{"compound": "VMnF₅", "space_group": "Immm, No. 71", "method": "r2SCAN+U", "mean Mn spin moment together with the spin it induces in its surroundings [Bohr magnetons]": 5, "mean V spin moment together with the spin it induces in its surroundings [Bohr magnetons]": 2}
{"compound": "Ga₃Pd₂Mg₂", "space_group": "C2/m, No. 12", "method": "r²SCAN", "formation energy from the elements [eV/atom]": -0.54}
{"compound": "ZnPt₃Ni₁₂", "space_group": "P4/mmm, No. 123", "method": "r²SCAN", "Ni–Ni nearest-neighbor distance [angstrom]": 2.49, "NN Ni–Zn separation [angstrom]": 2.49, "NN Ni–Pt separation [angstrom]": 2.55}
{"compound": "RuMgLa₂O₆", "space_group": "R3̄, No. 148", "method": "r²SCAN", "unsigned quadrupole coupling constant (QCC) of Mg [MHz]": 2.15, "highest-frequency Mg NQR line [MHz]": 0.646, "EFG tensor eigenvalue Vzz for Ru [×10²¹ V/m²]": -17.6, "ηQ(Ru)": 0.00, "unsigned quadrupole coupling constant (QCC) of Ru [MHz]": 195, "highest-frequency Ru NQR line [MHz]": 58.6}
{"compound": "Tl3NpI8", "space_group": "C222", "method": "r2SCAN+U", "size of the spin moment per neptunium atom with spin-orbit interaction included [Bohr magnetons]": 3.04, "net μ_spin (SOC) [μB per formula unit]": 2.90}
{"compound": "Al₂Rh₃Mo", "space_group": "P4/mmm, No. 123", "method": "r²SCAN", "remark": "metallic, and in good metals electrons carry most of the heat", "B/G ratio": 1.74, "P-wave velocity VP [km s⁻¹]": 6.75, "shear wave velocity [km s⁻¹]": 3.85, "mean sound velocity vm [km s⁻¹]": 4.28, "T_Debye [K]": 533, "minimum lattice thermal conductivity [W/m-K]": 1.4}
{"compound": "AgNi₂Sc₆", "space_group": "Immm, No. 71", "method": "r²SCAN", "interband ε2 at 3 eV": 11, "interband ε2 at 5 eV": 5.3}
{"compound": "C12H16CaK2N12O16", "space_group": "C2/m", "method": "r2SCAN+rVV10", "B/G ratio": 3.86, "P-wave velocity VP [km s⁻¹]": 4.52, "shear wave velocity [km s⁻¹]": 1.99, "mean sound velocity vm [km s⁻¹]": 2.24, "T_Debye [K]": 312, "minimum lattice thermal conductivity [W/m-K]": 1.0}